Ac2MnO2Se2 (space group P-1), neutral interstitial Se, 28-atom cell by r²SCAN+rVV10 -> net spin moment of the cell 0.000 μB, largest spin moment on one atom 4.154 μB
Sr2Ru2O7 (space group I41/amd), N substituting for O (next to 4 Sr), 1 in 28 by HSE12s (remark: doubtful) -> net spin moment of the cell 25 μB